## Ti2PdPtCu2Ga2 (space group P-4m2)
r2SCAN results
worst-axis resistivity scaling figure of merit ρ_0 × λ: 25.8 ×10⁻¹⁶ Ω m²